formula & space group & functional & magnetic moment per atom [μ_B/atom] \\
\hline
Sr2GaNbO6 & R-3 & r2SCAN meta-GGA & 0.00 \\
NaZn4SnAs2 & P-6m2 & r2SCAN meta-GGA & 0.00 \\
LiCd2BrCl4 & R3m & HSE06+D3 & 0.00 \\
ordered Ba0.5Sr0.5Br2 & Pmc2_1 & r2SCAN+rVV10 & 0.00 \\
InGeP & P3m1 & r2SCAN meta-GGA & 0.00 \\
ZrW3Tc4 & Im-3m & DFT (PBEsol) & 0.00 \\
InIO4 & Cmcm & r2SCAN+rVV10 & 0.00 \\
BaLuTe2 & R-3m & r2SCAN+rVV10 & 0.00 \\